Simulation summary

Crystal; Method; Remark; Result
cubic ErAs(100)/tetragonal Ti5Si4(001); r2SCAN+rVV10; -; "work of separation per unit area 1.71 J/m^2; shortest nearest-neighbor distance across the interface 2.51 Å; junction contact potential 0.54 eV"
cubic AlAs(110)/tetragonal AlGaAs2(112) [zincblende (110)], lattice match 4; r2SCAN+rVV10; -; "work of separation per unit interface area 1.02 J/m^2; distance between the closest film and substrate atoms 2.45 Å; interface dipole barrier -0.02 eV"
ZnS0.375Se0.3125Te0.3125/Al0.125Ga0.875P0.6875Sb0.3125 interface on GaAs(110); HSE06+SOC; -; "VBM of the first layer relative to the second layer -0.764 eV; calculated band gap of the first layer 2.063 eV; calculated band gap of the second layer 1.490 eV"
P3121 Te(10-10) on P-4m2 InGaSb2(001) [zincblende (100)]; r2SCAN+rVV10; -; "work of separation per unit area 0.60 J/m^2; shortest nearest-neighbor distance across the interface 2.83 Å; potential step due to the interface dipole 0.43 eV"
monoclinic Nb6C5(110)/rhombohedral Bi2Se3(0001); r2SCAN+rVV10; this method failed a lab check: work of separation; work of separation per unit area 1.91 J/m^2
cubic TlCl(100) contacted by cubic FeNi3(100); r2SCAN+rVV10 with HSE06 band edges; this method failed a lab check: a barrier's change between two metals on one substrate; "electron injection barrier 0.75 eV; hole injection barrier 1.52 eV"
cubic TiC(100)/cubic Ar(111); r2SCAN+rVV10; -; "shortest nearest-neighbor distance across the interface 3.29 Å; potential step due to the interface dipole 0.48 eV"
cubic LaSn3(100)/cubic RuGe(100); r2SCAN+rVV10; this method failed a lab check: work of separation; work of separation per unit area 2.75 J/m^2
Lu on an InAlAs2(110) substrate; r2SCAN with HSE06 band edges; "this method failed a lab check: a barrier's change between two contacts on one III–V crystal; this method failed a lab check: a barrier's change between two nitrides or other such compounds on Si or Ge"; "electron injection barrier 0.29 eV; hole injection barrier 1.07 eV"
rhombohedral LaCuO2(01-12)/tetragonal BaSe3(100) interface; r2SCAN+rVV10 with HSE06 band edges; -; "VBM of the film relative to the substrate -0.32 eV; CBM of the film relative to the substrate 1.64 eV"
TiP on a Ge(001) substrate; r2SCAN; -; specific interfacial energy 1.79 J/m^2
Pb(111) on a PtSi(210) substrate; r2SCAN+rVV10; -; "interface separation energy 1.41 J/m^2; interfacial work of adhesion (bounded above by 2γ of the metal) 0.93 J/m^2; Young–Dupré contact angle 0 deg; interfacial separation 1.95 Å"